{"compound": "ZrVS3Se", "space_group": "P3m1", "method": "PBE+D3(BJ)", "formation energy [eV per atom]": -1.19}
{"compound": "KNaTaNbO6", "space_group": "Pmmm", "system": "-1.6% biaxial strain in the (100) plane", "method": "PBEsol", "energy relative to the unstrained cell [meV/atom]": 10.88, "mean in-plane stress, positive in tension [GPa]": -8.697}
{"compound": "TaNbB2", "space_group": "R-3m", "system": "on the lattice of TaWB2", "method": "PBE", "density of states within about 0.2 eV of the Fermi level [states/eV per atom]": 0.191, "mean Fermi velocity [10⁵ m/s]": 6.225}
{"compound": "zinc germanium dinitride (ZnGeN2)", "space_group": "P3m1", "system": "on the lattice of ZnSiN2", "method": "PBEsol", "bulk modulus [GPa]": 247}